Computed values

intermetallic Sc<sub>4</sub>RuCo (I422, #97) by N12 -> N(E) within ~0.2 eV of E<sub>F</sub> 1.111 states/eV per atom
BaAg4Sb2 (P42/mnm) by MACE-MPA-0 (machine-learned potential) -> volume 25.0 Å³ per atom
Sr2CaPdAl3Ge2 (Amm2) by HSE06 -> B<sub>0</sub> 60 GPa
In8P5Sb3 (Pm), As substituting for Sb (site 1 of 3), 1 in 6 by PBEsol -> substitution energy E<sub>sub</sub> -0.49 eV
Co<sub>3</sub>Si (cobalt silicide) (P6<sub>3</sub>/mmc, #194), Ag-for-Co substitution (Ag<sub>Co</sub>), 1 in every 18 substituted by PBEsol -> N(E) within ~0.4 eV of E<sub>F</sub> 1.354 states/eV per atom
Cu3Au-type CrPt<sub>3</sub> by PBEsol+DMFT -> largest long-lived d-shell local moment in the paramagnetic state 3.357 Bohr magnetons, largest instantaneous d-shell moment m<sub>inst</sub> 3.640 Bohr magnetons
intermetallic Ti<sub>7</sub>Rh(100) (Immm, #71), 4.6-Å-thick slab by PET-OMAD-S (machine-learned potential) -> γ<sub>surf</sub> 2.05 J m⁻²
YB (yttrium boride) (Cmcm, #63), (100) surface plane, 7.0-Å-thick slab by HISS -> N(E) within ~0.2 eV of E<sub>F</sub> 0.412 states/eV per atom
Rh<sub>5</sub>Si<sub>3</sub> (rhodium silicide) (Pbam, #55) by rMS-RPBEl (remark: doubtful: it includes the strain energy of another functional's geometry) -> heat of formation -0.78 eV/atom
CuAgN2C2O2 (P-1) by rev-vdW-DF2 -> mass per unit volume 3.628 g/cc, ⟨d<sub>NN</sub>⟩ 1.418 Å, mean bond length at the Ag site for 2-fold coordination 2.229 Å, mean bond length at the Cu site for 2-fold coordination 1.883 Å
Sc<sub>3</sub>Cu<sub>4</sub>Ge<sub>4</sub> (scandium copper germanide) (C2/m, #12) by PBEsol -> N(E) within ~0.4 eV of E<sub>F</sub> 0.262 states/eV per atom
HgZn<sub>2</sub>S<sub>3</sub> (mercury zinc sulfide) (R3m, #160), (11-20) surface plane, 5.8-Å-thick slab by r2SCAN -> electron affinity 3.93 eV
intermetallic Fe<sub>5</sub>Pt<sub>3</sub>PdNi (P4mm, #99) by SevenNet-l3i5 (machine-learned potential) -> B<sub>0</sub> 180 GPa
Bi2AsS (R-3m) by r2SCAN+SOC -> calculated energy band gap 0.00 eV
intermetallic YScCu(110) (I4mm, #107), 7.0-Å-thick slab by HSE06 -> N(E) within ~0.2 eV of E<sub>F</sub> 1.126 states/eV per atom
Ni3Cu (P4/mmm), (110) surface, 7.0 Å film by r2SCAN -> vacuum work function 4.83 eV
intermetallic CrPt<sub>6</sub>Ga (P4/mmm, #123) by r2SCAN -> a-axis length 3.907 Å, c-axis lattice parameter 7.798 Å
BSiPN<sub>4</sub> (R3, #146), neutral F interstitial (F<sub>i</sub>), vs. pure elements, 49 atoms/cell by r2SCAN+D4 -> formation energy -1.52 eV
infinite-layer CaCuO<sub>2</sub>, Sc-for-Ca substitution (Sc<sub>Ca</sub>), 1 in every 8 substituted by r2SCAN -> substitution energy E<sub>sub</sub> -1.41 eV
CaMo<sub>6</sub>S<sub>8</sub> (calcium molybdenum sulfide) (R-3, #148) by r2SCAN -> N(E) within ~0.4 eV of E<sub>F</sub> 0.518 states/eV per atom
Hf3SSe3Te2 (P3m1), Sb substituting for S, 1 in 4 by HSE06+D3(BJ) -> substitution energy E<sub>sub</sub> 3.14 eV
RuAl6Si2 (P-62m), (10-10) surface, 17.5 Å film by r2SCAN -> ⟨d<sub>NN</sub>⟩ 2.511 Å, slab thickness between the outermost nuclei 15.71 Å, closest atom–atom distance 2.436 Å
Ti2TaBi (P4/mmm) by PBEsol -> B<sub>0</sub> 133 GPa
SrO<sub>2</sub> (strontium oxide) (C2/c, #15) by HSE06 -> closest atom–atom distance 1.469 Å
ZrSnSe4, Ga substituting for Sn in a sheet, 25% Ga by HSE06 -> vacuum work function 6.54 eV
CaPt2In (P63/mmc), (10-10) surface, 7.9 Å film by r2SCAN -> γ<sub>surf</sub> 1.30 J m⁻²
BaGaSbF (P4/nmm), (100) surface, 7.2 Å film by PET-MAD-S 1.6 (machine-learned potential) -> γ<sub>surf</sub> 0.45 J m⁻²
intermetallic CaSrCd<sub>2</sub> (R3m, #160) by r2SCAN -> a-axis length 4.939 Å, c-axis lattice parameter 20.34 Å, mass per unit volume 4.088 g/cc, ⟨d<sub>NN</sub>⟩ 3.118 Å, mean bond length at the Ca site for 7-fold coordination 3.352 Å
intermetallic IrAl<sub>3</sub> (P6<sub>3</sub>/mmc, #194), In-for-Ir substitution (In<sub>Ir</sub>), 25% In doping by r2SCAN -> a-axis length 4.243 Å, c-axis lattice parameter 8.733 Å, average bond length at the dopant site (11 nearest neighbors) 3.261 Å, volume change per atom 11.31 %
AgGaSTe(010) (Cc, #9), 4.2-Å-thick slab by HSE06 -> ionization energy 6.25 eV
Sc5Pd4Zn (P4/mmm), neutral Zn vacancy, 40-atom cell by r2SCAN -> average nearest-neighbor outward relaxation at the defect site -0.073 Å, maximum displacement of a host atom from its unrelaxed position 0.203 Å
ZrNbAlC (zirconium niobium aluminum carbide) (P-3m1, #164) by MACE-MPA-0 (machine-learned potential) -> Hill shear modulus 84.04 GPa, isotropic Young's modulus in the Voigt–Reuss–Hill (VRH) scheme 209.6 GPa, elastic tensor component C<sub>11</sub> 241.8 GPa, elastic tensor component C<sub>12</sub> 85.86 GPa, elastic tensor component C<sub>13</sub> 83.45 GPa, elastic tensor component C<sub>33</sub> 254.2 GPa